Computed values

Q: What does optB88-vdW//r2SCAN+rVV10 give for the reaction Hf(OtBu)4 → Hf(OtBu)3* + OtBu* (Hf(OtBu)4 = tetrakis(tert-butoxo)hafnium) at a full inhibitor layer of butanethiol (bound by BuSH → C4H9S* + ½ H2; 6.1 per nm²) on Cu(111) (clean surface) (1.48 nm² surface unit cell) (remark: not checked against measurements; a product has no bond to the surface, and might desorb; a surface atom is drawn up, over an unknown barrier; includes a rearrangement of the surface; the inhibitors move aside, over an unknown barrier)?
A: The energy of the adsorbed products relative to the separated reactants is 1.12 eV.

Q: What does optB88-vdW//rev-vdW-DF2 give for the elementary step Mo(NH<sub>3</sub>)(CO)<sub>3</sub>* → Mo(NH<sub>2</sub>)(CO)<sub>3</sub>* + H* on β-Mo<sub>2</sub>N(001) (Mo/N termination) (remark: this method puts whole depositions too far uphill)?
A: The reaction energy with each species adsorbed separately is -0.25 eV.

Task: estimate the r2SCAN+rVV10 result for the reaction MoO2Cl2 → MoO2Cl* + Cl* (dissociative adsorption) on clean (0001) surface of Ti (surface cell area 1.19 nm²) (remark: not checked against measurements; other bonds change too; r2SCAN+rVV10's magnetism here may be an artefact).
Answer: overall reaction energy, from the separated reactants to the product -9.54 eV

Task: estimate the optB88-vdW//rev-vdW-DF2 result for CH<sub>2</sub>CHC dissociation into CH<sub>2</sub> and CHC on the Si-terminated (011) surface of PtSi (lattice axes b < a < c) (remark: not checked against measurements).
Answer: reaction energy with each species adsorbed separately 0.65 eV

Q: What does r2SCAN+rVV10 give for the reaction HBpin → C6H12BO2* + H* (by C-H scission; HBpin = pinacolborane) on Ru(0001) (clean surface) (1.01 nm² surface unit cell) (remark: not checked against measurements; other bonds change too)?
A: The reaction energy with the products still adsorbed and the surface annealed, referenced to the separated reactants is -2.48 eV.

Q: What does rev-vdW-DF2//r2SCAN+rVV10 give for the reaction O-H* + GeCl4 → O-GeCl3* + HCl on methylated amorphous SiO<sub>2</sub> with 2.8 Si-CH<sub>3</sub>/nm² and 1.4 OH/nm² (model of SiOCH) (1.45 nm² surface unit cell) (remark: not checked against measurements; one patch of a glass that a learned potential made; the slab may have a lower form)?
A: The energy of the adsorbed products relative to the separated reactants is -0.18 eV, the reaction energy between isolated reactants and isolated products is 0.09 eV and the E<sub>des</sub> of the gaseous product is 0.26 eV.

Q: What does r2SCAN+rVV10 give for the reaction Al-O + H2O → Al-OH + H-O of one molecule with one Al-O bond in MgAl<sub>2</sub>O<sub>4</sub> with an amorphous structure (single reaction site picked for a low TS: breaking bond 1.83 Å, first shell of attacked Al 4 O, first shell of leaving O 3 Al, angles to the bond at leaving atom 112° and 131°) (remark: this method missed its lab check on reaction energies; a learned potential made the glass; other bonds change too; the search is unsure in glasses with a metal; includes a lasting rearrangement of the glass)?
A: The ΔE<sub>rxn</sub> (vs. free molecule + empty glass, negative = favourable) is -0.57 eV.

Q: What does optB88-vdW//rev-vdW-DF2 give for the elementary step SiHI<sub>2</sub>* + * → SiHI* + I* on TaSi<sub>2</sub>(10-12) with Si termination (remark: not checked against measurements; the surface itself rearranges)?
A: The reaction energy with each species adsorbed separately is -0.69 eV.

Q: What does rev-vdW-DF2 give for the elementary step SiCl<sub>2</sub>F<sub>2</sub>* → SiClF<sub>2</sub>* + Cl* on the Si-terminated (011) surface of MnP-type RhSi (axes b < a < c) (remark: not checked against measurements)?
A: The reaction energy with each species adsorbed separately is -1.33 eV.

Q: What does PBE0-D3(BJ) on r2SCAN+rVV10 geometries give for the reaction B-C + NH3 → B-NH2 + H-C of one molecule with one B-C bond in a-SiBCN containing 8 at.% H (Si<sub>28</sub>B<sub>24</sub>N<sub>54</sub>C<sub>8</sub>H<sub>10</sub> cell) (at one 1.64 Å bond picked for a low transition state and for a low product, with the attacked B bonded to 1 N and 2 C, and the leaving C to 2 B and 2 Si at angles of 91°, 117° and 121° to the bond) (remark: the same calculation in r2SCAN+rVV10 missed its lab check on reaction energies; the glass is a bond-switching model; this glass's gap and easiest reactions may be those of defects)?
A: The ΔE<sub>rxn</sub> (vs. free molecule + empty glass, negative = favourable) is -2.10 eV.

Task: estimate the optB88-vdW//r2SCAN+rVV10 result for the reaction O-H* + RuO4 → O* and (RuO4·H)* on disordered RuO<sub>2</sub> on Ru(0001) with an OH density of 3.8 nm⁻² (ruthenium native-oxide model) (1.57 nm² surface unit cell) (remark: not checked against measurements; its electronic state is in doubt; one patch of a glass that a learned potential made; other bonds change too).
Answer: energy of the adsorbed products relative to the separated reactants -1.02 eV

Q: What does optB88-vdW//r2SCAN+rVV10 give for the reaction [C4H9S]* + TaCl5 → Cl* + [C4H9S]TaCl4* at a full inhibitor layer of butanethiol (bound by BuSH → C4H9S* + ½ H2; 5.9 per nm²), less one molecule per cell, on Mo(110) (clean surface) (1.54 nm² surface unit cell) (remark: not checked against measurements; other bonds change too; the separated products may be too high)?
A: The reaction energy between isolated reactants and isolated products is 1.50 eV.

Task: estimate the rev-vdW-DF2 result for the reaction Mo(Cp)* + H* → Mo* + CpH* on Si-terminated Mo3Si(110) (remark: this method puts whole depositions too far uphill).
Answer: reaction energy with each species adsorbed separately 1.74 eV

Q: What does ωB97M-V//r2SCAN+rVV10 give for the reaction NH2* + aniline → NHPh* + NH3 on AlN(0001) with 3/4 ML NH<sub>2</sub> and 1/4 ML NH<sub>3</sub> on the top-layer Al atoms (1.00 nm² surface unit cell) (remark: not checked against measurements; the polar slab has an unscreened field)?
A: The energy of the adsorbed products relative to the separated reactants is -0.01 eV.

Q: What does rev-vdW-DF2 give for the reaction SiO* → O* + Si* on Si-terminated hexagonal MoSi2(10-11) (remark: not checked against measurements)?
A: The reaction energy with each species adsorbed separately is -0.23 eV.

Q: What does RPBE//rev-vdW-DF2 give for the reaction CH3O* → HCHO* + H* on Al/Co-terminated CoAl(110) (remark: not checked against measurements)?
A: The reaction energy with each species adsorbed separately is -0.02 eV.

Q: What does RPBE//rev-vdW-DF2 give for the reaction IrO(acac)* → Ir(acac)* + O* on Ir(211) (acac: acetylacetonate) (remark: this method puts whole depositions too far uphill)?
A: The reaction energy with each species adsorbed separately is -0.60 eV.

Q: What does RPBE//rev-vdW-DF2 give for the H-transfer step from adsorbed CH<sub>3</sub>CHCH<sub>2</sub> to the Co(0001) surface, CH<sub>3</sub>CHCH<sub>2</sub>* → CH<sub>3</sub>CCH<sub>2</sub>* + H* (remark: not checked against measurements)?
A: The reaction energy with each species adsorbed separately is 0.23 eV.

Q: What does RPBE//rev-vdW-DF2 give for the reaction (Cp)* → cyclo[CCHCHCHCH]* + H* on W(110) (remark: not checked against measurements)?
A: The reaction energy with each species adsorbed separately is -0.27 eV.

Task: estimate the rev-vdW-DF2//r2SCAN+rVV10 result for the reaction H* + H* → H2(g) (recombinative desorption) with one atom from each of two neighbouring top atoms that aren't dimerised (SiH-H and SiH-H) on H/Si(001)-(2×1) (surface cell area 2.36 nm²) (remark: not checked against measurements).
Answer: energy change of reaction, final state = separated products 0.16 eV, surface reaction energy excluding product desorption 0.12 eV and desorption energy of the gas-phase product 0.04 eV

Q: What does optB88-vdW//rev-vdW-DF2 give for the H-transfer step from adsorbed H<sub>2</sub>O to the Rh(111) surface, H<sub>2</sub>O* → OH* + H* (remark: not checked against measurements)?
A: The reaction energy with each species adsorbed separately is 0.01 eV.

Task: estimate the rev-vdW-DF2 result for the TaN(10-11) surface reaction Ta(NH<sub>3</sub>)F<sub>2</sub>* → Ta(NH<sub>2</sub>)F<sub>2</sub>* + H* (ε phase, N-terminated slab) (remark: this method puts whole depositions too far uphill).
Answer: reaction energy with each species adsorbed separately -1.41 eV

Task: estimate the r2SCAN+rVV10//rev-vdW-DF2 result for the reaction Co(iPr-dad)* → Co(CH3CH(CH3)NCHCNCH(CH3)CH3)* + H* on Si-terminated CoSi2(111) (iPr-dad: 1,4-diisopropyl-1,4-diazabutadiene) (remark: this method puts whole depositions too far uphill).
Answer: reaction energy with each species adsorbed separately -0.48 eV

Q: What does optB88-vdW//rev-vdW-DF2 give for decomposition of adsorbed CHCHCHCHC to adsorbed CHCHCHC and adsorbed CH on Al/Ni-terminated NiAl(110) (remark: not checked against measurements)?
A: The reaction energy with each species adsorbed separately is 0.44 eV.

Q: What does r2SCAN+rVV10//rev-vdW-DF2 give for the surface dissociation step Al(CH<sub>2</sub>CHCH<sub>2</sub>)I* + * → Al(CH<sub>2</sub>CHCH<sub>2</sub>)* + I* on Al/Rh-terminated RhAl(110) (remark: this method puts whole depositions too far uphill)?
A: The reaction energy with each species adsorbed separately is -0.21 eV.

Task: estimate the RPBE//rev-vdW-DF2 result for the reaction cyclo[C(CCH2)CHCHCHCH]* → cyclo[C(C)CHCHCHCH]* + CH2* on Ni-terminated δ-Ni2Si(100) (axes b < a < c) (remark: not checked against measurements).
Answer: reaction energy with each species adsorbed separately 0.77 eV

Task: estimate the rev-vdW-DF2 on r2SCAN+rVV10 geometries result for the reaction Si-CH3 + H2O → Si-OH + CH4 of one molecule with one Si-CH3 bond in OSG (SiCOH) with one methyl group per three Si atoms (modeled as Si<sub>30</sub>C<sub>10</sub>O<sub>55</sub>H<sub>30</sub>) (scissile bond of 1.83 Å chosen to give a low-energy transition structure, attacked Si center bearing 3 O and 1 C, departing C bearing 3 H and 1 Si, angled 110°, 111° and 112° from that bond) (remark: the same calculation in r2SCAN+rVV10 missed its lab check on reaction energies; the glass is a bond-switching model).
Answer: reaction energy E<sub>rxn</sub> (w.r.t. the isolated molecule and bare glass, by-product outgassed, negative if downhill) -1.20 eV

Q: What does rev-vdW-DF2 give for the CH<sub>2</sub>NH* → CH<sub>2</sub>N* + H* step on ruthenium/silicon-terminated CsCl-type RuSi(110) (remark: not checked against measurements)?
A: The reaction energy with each species adsorbed separately is -0.34 eV.

Task: estimate the optB88-vdW//rev-vdW-DF2 result for the reaction Al(C2H5)2(acac)* → Al(C2H5)2* + acac* on Al-terminated RuAl(100) (acac: acetylacetonate) (remark: this method puts whole depositions too far uphill).
Answer: reaction energy with each species adsorbed separately 1.66 eV

Q: What does rev-vdW-DF2//r2SCAN+rVV10 give for the reaction O-[C4H12NSi]* + Ti(NMe2)4 → O-Ti(NMe2)3* + [C4H12NSi]NMe2* (Ti(NMe2)4 = tetrakis(dimethylamido)titanium) at a full inhibitor layer of bis(dimethylamino)dimethylsilane (bound by SiMe2(NMe2)2 + H* → SiC4H12N* + C2H7N; 2.0 per nm²), less one molecule per cell, on amorphous TiO2 with 4.1 OH per nm² (1.46 nm² cell) (remark: not checked against measurements; one patch of a glass that a learned potential made)?
A: The energy of the adsorbed products relative to the separated reactants is -0.84 eV.

Q: What does rev-vdW-DF2 give for the elementary step SiHCl<sub>2</sub>* + * → SiCl<sub>2</sub>* + H* on NiSi<sub>2</sub>(111) with Si termination (remark: not checked against measurements)?
A: The reaction energy with each species adsorbed separately is 0.19 eV.

Task: estimate the optB88-vdW//rev-vdW-DF2 result for the elementary step *SiH<sub>2</sub> → *SiH + *H over Sc/Si-terminated ScSi(010) (lattice parameters ordered c < a < b) (remark: not checked against measurements; the program warned about an electronic state).
Answer: reaction energy with each species adsorbed separately -0.50 eV